| formula | system | method | remark | result |
|---|---|---|---|---|
| atomic nitrogen adsorbed on the Al–Ir-terminated (110) surface of IrAl | N coverage 2.0 atoms/nm², lowest-energy site | r2SCAN+rVV10 on rescaled rev-vdW-DF2 geometries | the same calculation in rev-vdW-DF2 missed its lab check on pure metals | energy change on dissociating gaseous NH3 into one N adatom and 3/2 H2(g) (negative if energy is released) 1.17 eV |
| AlMe3 adsorbed on GaN(10-10), with one NH2 on each top Ga and one H on each top N | molecular adsorption, coverage 1.01 nm⁻² | RPBE-D3//r2SCAN+rVV10 | not checked against measurements | E_ads (vs. ½ Al2Me6) -0.98 eV |
| AlMe2Cl adsorbed on hydroxylated α-Al2O3(0001), with 5.1 terminal OH and 5.1 bridging OH per nm² | molecular adsorption, coverage 0.73 nm⁻² | HSE06-D3//r2SCAN+rVV10 | not checked against measurements | adsorption energy relative to ½ [AlMe2Cl]2 -1.23 eV |
| atomic B on the Si-terminated CoSi2(111) surface | 2.0 B atoms/nm², most stable site | rev-vdW-DF2 | this method missed its lab check on pure metals; the thin clean slab is slightly more stable with its upper planes slid | energy change on dissociating gaseous BH3 into one B adatom and 3/2 H2(g) (negative if energy is released) -0.05 eV |
| AlMe2Cl adsorbed on bare Ta(110) | coverage 0.81 per nm², intact | r2SCAN+rVV10 | this method missed its lab check; at best metastable, as a reacted form is lower in r2SCAN+rVV10 | adsorption energy relative to ½ [AlMe2Cl]2 -1.66 eV |
| AlMe3 adsorbed on amorphous InGaZnO4 with 6.9 OH per nm² | coverage 0.86 per nm², intact | r2SCAN+rVV10 | not checked against measurements; one small patch, and a learned potential made the glass; the surface is metastable, as it has a lower form; at best metastable, as a reacted form is lower in r2SCAN+rVV10 | E_ads (vs. ½ Al2Me6) -1.29 eV |
| single H2O molecule on a free-standing nanoporous h-BN monolayer (one N and its three nearest neighbours removed, 6 pore-edge atoms substituted by O) | - | RPBE-D3(0) on r2SCAN+rVV10 geometries | r2SCAN+rVV10 missed its lab check on the few such cases measured | ΔE_ads in the physisorption well (negative when bound) -0.390 eV |
| atomic N on the Si-terminated MnP-type RhSi(011) surface | axes b < a < c, 1.3 N atoms/nm², most stable site | BEEF-vdW on rescaled rev-vdW-DF2 geometries | the same calculation in rev-vdW-DF2 missed its lab check on pure metals | energy change on dissociating gaseous NH3 into one N adatom and 3/2 H2(g) (negative if energy is released) 1.61 eV |
| bare GaP(110) | reaction GaCH3(g) → GaCH3* (adsorption of a growth species), 1.25 nm² supercell | rev-vdW-DF2//r2SCAN+rVV10 | not checked against measurements | adsorption energy (negative if bound) -1.82 eV |
| one H2 molecule on free-standing graphene with a Stone-Wales defect | - | rev-vdW-DF2 on r2SCAN+rVV10 geometries | r2SCAN+rVV10 missed its lab check on the few such cases measured | ΔE_ads in the physisorption well (negative when bound) -0.048 eV |
| one Ne atom on free-standing graphene with a six-atom hole (one ring) | - | RPBE-D3(0) on r2SCAN+rVV10 geometries | r2SCAN+rVV10 missed its lab check on the few such cases measured | ΔE_ads in the physisorption well (negative when bound) -0.045 eV |
| AlMe3 adsorbed on fluorinated bixbyite In2O3(111), with 3.4 bridging F per nm² | molecular adsorption, coverage 0.56 nm⁻² | r2SCAN+rVV10 | not checked against measurements; at best metastable, as a reacted form is lower in r2SCAN+rVV10 | E_ads (vs. ½ Al2Me6) -1.51 eV |
| AlMe3 adsorbed on amorphous Si3N4 with 4.3 NH2 and 4.3 NH per nm² | molecular adsorption, coverage 0.86 nm⁻² | ωB97M-V//r2SCAN+rVV10 | not checked against measurements; one small patch, and a learned potential made the glass; the surface is metastable, as it has a lower form | E_ads (vs. ½ Al2Me6) -1.17 eV |
| oxygen atom adsorbed on the (100) surface of copper | O coverage 1.7 atoms/nm², lowest-energy site | RPBE on rescaled rev-vdW-DF2 geometries | the same calculation in rev-vdW-DF2 missed its lab check on pure metals | ΔE_ads for H2O(g) + * → O* + H2(g) (negative if exothermic) 0.67 eV |
| AlMe2Cl adsorbed on AlN(10-10), with one F on each top Al and one H on each top N | molecular adsorption, coverage 1.08 nm⁻² | r2SCAN+rVV10 | not checked against measurements | adsorption energy relative to ½ [AlMe2Cl]2 -0.46 eV |
| AlMe3 adsorbed on a free monolayer of MoS2, with one top S in 16 missing | coverage 0.72 per nm², intact | ωB97M-V//r2SCAN+rVV10 | not checked against measurements | E_ads (vs. ½ Al2Me6) -0.23 eV |
| AlMe2Cl adsorbed on Si(100)-(2×1), with one F on each dimer atom | coverage 0.85 per nm², intact | HSE06-D3//r2SCAN+rVV10 | not checked against measurements; at best metastable, as a reacted form is lower in r2SCAN+rVV10 | adsorption energy relative to ½ [AlMe2Cl]2 -0.22 eV |
| atomic O on the Ru(10-10) surface | 1.4 O atoms/nm², most stable site | rev-vdW-DF2 | this method missed its lab check on pure metals | ΔE_ads for H2O(g) + * → O* + H2(g) (negative if exothermic) -0.48 eV |
| clean InP(001)-2×4 with mixed dimers | reaction As4(g) → As4* (adsorption of a growth species), 2.77 nm² cell | HSE06-D3(BJ)//r2SCAN+rVV10 | not checked against measurements | adsorption energy E_ads (negative if bound) -1.32 eV |
| clean Si(001)-2×1, with its top layer of As | reaction InCH3(g) → InCH3* (adsorption of a growth species), 2.36 nm² cell | r2SCAN+rVV10 | not checked against measurements | adsorption energy E_ads (negative if bound) -1.22 eV |
| atomic B on the Ru/Si-terminated CsCl-type RuSi(110) surface | B coverage 1.4 atoms/nm², lowest-energy site | r2SCAN+rVV10 on rescaled rev-vdW-DF2 geometries | the same calculation in rev-vdW-DF2 missed its lab check on pure metals | energy change on dissociating gaseous BH3 into one B adatom and 3/2 H2(g) (negative if energy is released) 0.06 eV |
| AlCl3 adsorbed on bare Au(111) | coverage 0.86 per nm², intact | r2SCAN+rVV10 | this method missed its lab check; the real surface's reconstruction is left out | binding energy relative to ½ Al2Cl6 (negative = more stable than ½ Al2Cl6) -0.58 eV |
| atomic F on the Si-terminated TaSi2(10-12) surface | 1.0 F atoms/nm², most stable site | RPBE on rescaled rev-vdW-DF2 geometries | the same calculation in rev-vdW-DF2 missed its lab check on pure metals | adsorption energy (F taken from gaseous HF minus ½ H2, negative if exothermic) -1.02 eV |
| AlMe2Cl adsorbed on Ge(100)-(2×1), with one OH and one H on each dimer, and every OH on the same side of the row | molecular adsorption, coverage 0.78 nm⁻² | HSE06-D3//r2SCAN+rVV10 | not checked against measurements | adsorption energy relative to ½ [AlMe2Cl]2 -1.23 eV |
| AlMe3 adsorbed on hydroxylated anatase TiO2(001), with 4.7 terminal OH per nm² | molecular adsorption, coverage 0.78 nm⁻² | r2SCAN+rVV10 | not checked against measurements; the real surface's reconstruction is left out; at best metastable, as a reacted form is lower in r2SCAN+rVV10 | E_ads (vs. ½ Al2Me6) -0.81 eV |
| AlMe2Cl adsorbed on TiN(111), with a full layer of O in the places of the next N | molecular adsorption, coverage 1.08 nm⁻² | r2SCAN+rVV10 | not checked against measurements; partly dissociated, with a bond stretched by over 18%; an idealized termination; a bond of the surface opens | adsorption energy relative to ½ [AlMe2Cl]2 -0.83 eV |
| atomic hydrogen adsorbed on the Ni–Si-terminated (010) surface of NiSi | axes b < a < c, 1.7 H atoms/nm², most stable site | rev-vdW-DF2 | this method missed its lab check on pure metals | reaction energy for 1/2 H2(g) → H(ads) (negative means exothermic) -0.41 eV |
| one Ne atom on free-standing pristine monolayer 1T-HfS2 | - | HSE06-D3(BJ) on r2SCAN+rVV10 geometries | r2SCAN+rVV10 missed its lab check on the few such cases measured | ΔE_ads in the physisorption well (negative when bound) -0.039 eV |
| one Xe atom on free-standing graphene with a ten-atom hole (two fused rings) whose 8 rim atoms each carry one H | - | HSE06-D3(BJ) on r2SCAN+rVV10 geometries | r2SCAN+rVV10 missed its lab check on the few such cases measured | ΔE_ads in the physisorption well (negative when bound) -0.219 eV |
| one Ne atom on free-standing monolayer 1H-WS2 with two S vacancies, one in each face and as close as they can be | - | rev-vdW-DF2 on r2SCAN+rVV10 geometries | r2SCAN+rVV10 missed its lab check on the few such cases measured | ΔE_ads in the physisorption well (negative when bound) -0.057 eV |
| AlMe3 adsorbed on dried amorphous SiO2, with strained, exposed Si and 1.4 free OH per nm² | molecular adsorption, coverage 0.69 nm⁻² | HSE06-D3//r2SCAN+rVV10 | the same calculation in r2SCAN+rVV10 missed its lab check; partly dissociated, with a bond stretched by over 18%; one small patch, and a learned potential made the glass; the surface is metastable, as it has a lower form; at best metastable, as a reacted form is lower in r2SCAN+rVV10 | E_ads (vs. ½ Al2Me6) -1.00 eV |
| atomic N on the Si-terminated ZrSi2(021) surface | axes c < a < b, 1.6 N atoms/nm², most stable site | rev-vdW-DF2 | this method missed its lab check on pure metals | energy change on dissociating gaseous NH3 into one N adatom and 3/2 H2(g) (negative if energy is released) -0.32 eV |